Calculated properties

When WMoS3Te (Cm, monoclinic) is calculated with DFT (LDA), the theoretical minimum direct band gap is 1.239 eV.
When neutral V_Co in TiCo (Pnma, orthorhombic) (Co-rich environment, 32 atoms per supercell) is calculated with r2SCAN+rVV10, the ΔE_f is 1.45 eV.
We ran HISS on a (100) slab of LaAgAsF (≈8-Å-thick layer, indices in the ordered crystal's lattice basis) and found that its ionization potential (IP) is 3.98 eV.
When the (10-10) surface of Co2NiGa3 (P-3m1) (7.0 Å film) is calculated with DFT (PBEsol), the net magnetization is 0.04 μB per atom.
When the (110) surface of Sc2IrCo (Fm-3m) (6.7 Å film) is calculated with hybrid DFT (HSE06), the D(E) averaged from about 0.2 eV below to about 0.2 eV above E_F is 0.501 states/eV per atom, the spin polarization P close to the Fermi level is 0.42 % and the largest single-site spin moment (m_max) is 1.783 μ_B.
We ran PET-OMat-S (machine-learned potential) on Ni4ZnAl (C2/m, monoclinic) and found that its mean atomic volume is 11.6 Å^3/atom.
When neutral Mg_i in Mg3InAlO6 (R3m, rhombohedral) (33-site supercell, all Δμ = 0 relative to the elemental phases) is calculated with DFT (PBEsol), the ΔE_f is 1.83 eV.
We ran PET-MAD-S 1.6 (machine-learned potential) on K2Sn4SeS7 (P1, triclinic) and found that its E_form is -0.78 eV per atom.
We ran hybrid DFT (HSE06) on the (010) surface of CdZn3Te4 (Cm) (6.5 Å film) and found that its theoretical minimum direct band gap is 2.520 eV.
We ran hybrid DFT (HSE06) on Li_Hg (site 2 of 2) in MgHg2ZnS4 (P3m1, trigonal) (1 of 8 replaced) and found that its theoretical largest eigenvalue gap in the neighborhood of the Fermi level is 1.726 eV and its theoretical E_LUMO − E_HOMO is 0.000 eV.
When a neutral As vacancy in Rh2AsBi (P21/c) (32-atom cell, from the pure elements) is calculated with BEEF-vdW (remark: doubtful: it includes the strain energy of another functional's geometry), the ΔE_f is 1.97 eV.
When Ba12AlZn2 (I4/m, tetragonal) is calculated with optB88-vdW (remark: doubtful: it includes the strain energy of another functional's geometry), the alloy formation enthalpy from the I4/m parent compounds Ba4Al and Ba4Zn is -11.80 meV/atom.
When neutral Mg_Zn in ordered Mg0.875Zn0.125 (P3m1, trigonal) (simulation box of 72 atoms) is calculated with LAK, the D(E) averaged from about 0.4 eV below to about 0.4 eV above E_F is 0.306 states/eV per atom.
When Re_Ta (7-fold site) in Ta3B4 (Immm, orthorhombic) (1 of 15 replaced) is calculated with DFT (r2SCAN), the substitution energy E_sub is 1.63 eV.
When the (111) face of L12 UPb3 (10.9 Å thin film) is calculated with DFT (PBEsol) (remark: not the ground state; doubtful), the surface energy σ is 0.59 J m-2.
We ran hybrid DFT (HSE06) on YPd7Si2 (I4/mmm, tetragonal) and found that its theoretical band gap is 0.00 eV.
When Zr4AuIn3 (P4/mmm) is calculated with PET-OMAD-S (machine-learned potential), the lowest zone-centre optic mode frequency (negative when imaginary) is 51.81 cm⁻¹.
When the (11-20) face of 3R-CaGe2 (3.9 Å thin film) is calculated with DFT (PBEsol), the work function Φ is 3.16 eV.
When the (100) face of Mg2HgZnS4 (I-42m, tetragonal) (14.2 Å thin film) is calculated with PET-OMat-S+D3(BJ) (machine-learned potential), the surface energy σ is 1.07 J m-2.
When Si_Ir in MoIr3 (P63/mmc, hexagonal) (1 of 18 replaced) is calculated with r2SCAN+rVV10, the D(E) averaged from about 0.4 eV below to about 0.4 eV above E_F is 0.640 states/eV per atom.
We ran DFT (PBEsol) on the (110) face of VCr (Imma, orthorhombic) (5.8 Å thin film) and found that its surface energy σ is 3.56 J m-2.
We ran DFT (r2SCAN) on HfNb2TiO8 (Cmm2, orthorhombic) and found that its D(E) averaged from about 0.4 eV below to about 0.4 eV above E_F is 0.351 states/eV per atom, its spin polarization P close to the Fermi level is 79.14 % and its largest single-site spin moment (m_max) is 0.649 μ_B.
When the (100) face of Pt2CuAl (I4/mmm, tetragonal) (8.0 Å thin film) is calculated with SOGGA, the D(E) averaged from about 0.2 eV below to about 0.2 eV above E_F is 0.451 states/eV per atom.
We ran hybrid DFT (HSE06) on Rh_Si in C-type Lu2Si2O7 (16.7% Rh doping) and found that its a-axis lattice constant is 6.698 Å, its b lattice parameter is 8.901 Å, its cell parameter along the c axis is 4.869 Å, its mean distance between the dopant and its 4 nearest neighbours is 1.880 Å and its relative change in mean atomic volume is 2.437 %.
When InAlS3 (Cmc21, orthorhombic) is calculated with PET-OMat-S+D3(BJ) (machine-learned potential), the E_form is -0.92 eV per atom.
We ran BLYP on TiCuAgF8 (P3m1, trigonal) and found that its mean atomic volume is 14.0 Å^3/atom.
We ran r2SCAN+D3(BJ) on neutral V_Cl (site 2 of 2) in LaHCl2 (R3m, rhombohedral) (simulation box of 28 atoms) and found that its total magnetization of the cell is 0.999 μ_B and its largest single-site spin moment (m_max) is 0.107 μ_B.
When U2Co2Sn (P4/mbm) is calculated with optPBE-vdW, the net magnetization is 0.32 μB per atom.
We ran r2SCAN+rVV10 on Te_B in chalcopyrite CuBS2 (1 of 8 replaced) and found that its substitution energy E_sub is 4.20 eV.
We ran PET-MAD-S 1.6 (machine-learned potential) on K2TeI4 (I4/mmm) and found that its E_form is -1.17 eV per atom.
When the (100) face of BaInP (Pnma, orthorhombic) (15.2 Å thin film) is calculated with hybrid DFT (HSE06) (remark: doubtful: it includes the strain energy of another functional's geometry), the surface energy σ is 0.80 J m-2.
We ran vdW-DF3-opt1 on Rh substituting for Pt in orthorhombic PtSi (Pnma) (25% Rh) and found that its D(E) averaged from about 0.4 eV below to about 0.4 eV above E_F is 0.234 states/eV per atom.